DFT results

We ran r²SCAN + Landauer transport on the rock-salt TaC(001) / bcc Mo(110) junction (layers listed bottom to top, 5:7 commensurate supercell, up to 0.6% strain, close-packed directions misaligned by 9° between successive crystals) (remark: this method missed its lab check on sharp joins of pure metals; an idealized interface) and found that its specific resistance is 1.55 fΩ m², its mean electron reflection probability (incident from the lower TaC) is 57.0 %, its mean electron reflection probability (incident from the upper Mo) is 65.9 % and its Landauer conductance per area is 0.3956 ×10¹⁵ S/m².
We ran HSE06 on r²SCAN geometries on a Zn atom (bonded to 4 O at 1.86 to 2.17 Å) in low-density non-crystalline InGaZnO₄ (mass density 5.24 g/cm³) (defect-free quenched configuration #2) (remark: such values missed their lab check; a learned potential made the glass) and found that its quadrupole coupling C_Q of ⁶⁷Zn is -40.7 MHz.
When [Co(C₃H₂O₄)(OH)(H₂O)₃]⁻ dissolved in water (octahedral, quartet, ligand bound by 2 carboxyl O; ligand, in any protonation state: malonate) is calculated with ωB97M-V/SMD//B3LYP-D4 with no outer waters, the Wiberg bond order from Co to the ligand's carboxyl O is 0.20, the Wiberg bond order from Co to hydroxide is 0.29, the lowest Wiberg bond order from Co to water is 0.07 and the highest Wiberg bond order from Co to water is 0.14.
When a polar o-phase (Pca21) ZrO₂ (010) film with 6 layers of metal ions and vacuum on both sides (top and bottom surfaces each with 1 adsorbed HCl per 27 Å² cell, polar direction c) is calculated with one-shot HSE06 on r²SCAN+rVV10 orbitals and geometries (remark: not checked against measurements; sensitive to the arrangement of H; the k-mesh can miss a band edge), the ionisation energy (mean of both faces) is 8.50 eV, the electron affinity (mean of both faces) is 3.48 eV and the calculated band gap (counting any surface states) is 5.02 eV.
When the reaction O-H* + MoO2Cl2 → O-MoO2Cl* + HCl at a full inhibitor layer of 2,2,6,6-tetramethyl-3,5-heptanedione (enol) (bound by Hthd + OH* → C11H19O2* + H2O; 1.4 per nm²), less one molecule per cell, on OH-terminated amorphous SiO₂ (4.1 OH nm⁻²) (10 Pa gas pressure, 1.45 nm² cell) is calculated with transition-state theory on r²SCAN+rVV10 (remark: not checked against measurements; one patch of a glass that a learned potential made; the slab has a lower form; with estimated vibrations), the log10 of the rate constant of desorption of the gaseous product in s⁻¹ (400 °C) is 12.7 and the log10 of the reaction probability per collision (400 °C) is -1.7.
When an MFM capacitor at 0 V (ferroelectric: Pca21 Hf₀.₅Zr₀.₅O₂ (001), both electrodes: Si-terminated CoSi₂ (001)) (10 cation planes thick, ordered alloy, fluorite-type CoSi2 strained to fit the film, abrupt single-domain model, polarization counted from cubic fluorite, planes counted from the interface that the polarization points away from) is calculated with r²SCAN+rVV10 (remark: not checked against measurements; the electrode is strained by up to 5.1%), the density of states at the Fermi level in cation plane 7 is 2.7e-05 per eV per cation, the density of states at the Fermi level in cation plane 8 is 0.00037 per eV per cation, the density of states at the Fermi level in cation plane 9 is 0.0048 per eV per cation and the density of states at the Fermi level in cation plane 10 is 0.14 per eV per cation.
When the reaction CH3CHCH2* → CH3CHCH* + H* on Al-terminated θ-CuAl2(001) is calculated with rev-vdW-DF2 (remark: this method missed its lab check), the activation barrier from the adsorbed reactant is 1.38 eV and the energy of the transition state relative to the gas-phase reactant is 0.29 eV.
When Ce incorporated on the Si sublattice in alpha-Si₃N₄ (6c site, 4-fold coordinated by nitrogen, average site–N distance 1.74 Å) is calculated with DD-RSH-CAM (remark: not checked against measurements), the zero phonon line (hole capture at charge -1) is 3.86 eV, the relaxation energy (hole capture at charge -1) is 2.00 eV, the emission peak if radiative (hole capture at charge -1) is 1.86 eV and the emission width at 300 K (hole capture at charge -1) is 0.86 eV.
When an extra Zn atom in amorphous silicon oxycarbide with 9% C and no H (Fermi level at mid-gap) is calculated with DFT (r2SCAN) (remark: not checked against measurements; the glass is a bond-switching model; no lower charge was tried), the most stable charge state is 0.00 e.
When an isolated system of one neutral beryllium atom and one neutral argon atom (lowest electronic state found, head-on collision, vs. center-of-mass energy) is calculated with scalar-relativistic PBE0 (remark: not checked against measurements), the distance of closest approach (at 1000 eV) is 0.2715 Å and the distance of closest approach (at 3000 eV) is 0.1473 Å.
When a Zr atom (bonded to 7 O at 2.06 to 2.34 Å and 1 N at 2.64 Å; 2.5 Å into the amorphous ZrO2 from the electrode's outer plane) in a stack of TiN(001)/amorphous ZrO₂/TiN(001) with an excess of 5.2 O atoms nm⁻² is calculated with LAK ΔSCF on r²SCAN geometries (remark: atoms' shifts narrowly missed their lab check; one small model of the interface; the oxide's binding energies are probably too high), the difference of the Zr 3d binding energy from that of gaseous ZrF4 (the solid's counted from the Fermi level, and the gas's from the vacuum level) is -9.10 eV.
When the short-circuited WN(0001)/Pca2_1-Hf₀.₅Zr₀.₅O₂(001)/WN(0001) heterostructure with each electrode terminated by its W plane (thickness = 8 cation planes, ordered alloy configuration, misfit strain applied to the NiAs-type WN electrodes, abrupt interfaces and a single domain assumed, polarization w.r.t. nonpolar cubic fluorite) is calculated with r²SCAN+rVV10 (remark: the same calculation in HSE06 missed its lab check; the electrode is strained by up to 7.2%), the electron barrier (interface that the polarization points away from) is 2.14 eV, the electron barrier (interface that the polarization points toward) is 2.09 eV, the hole barrier (interface that the polarization points away from) is 2.48 eV and the hole barrier (interface that the polarization points toward) is 2.53 eV.